Formula & Symmetry & Case & Theory & ΔE$_f$ [eV] \\
\hline
CaMg$_2$Bi$_2$ intermetallic & P$\bar{3}$m1 & neutral missing Mg atom, Mg-rich & r2SCAN & 1.86 \\